Crystal  Case  Functional  Remark  NQCC C_Q for ¹⁷O [MHz]  EFG asymmetry parameter η
a-InGaZnO₄ (cooling rate 270 K/ps)  O atom (bonded to 2 In and 1 Ga; to 2 In and 2 Ga without the defect; 3.14 Å from the defect) at an O vacancy holding two H (charge 0; as two H on metals; the missing O was bonded to 1 In, 1 Ga and 2 Zn; nearest metals Ga at 1.9 Å, Zn at 2.1 Å, Zn at 3.1 Å, In at 3.3 Å and In at 3.4 Å)  r2SCAN  such values missed their lab check; a learned potential made the glass; includes a lasting rearrangement of the glass  4.65  0.44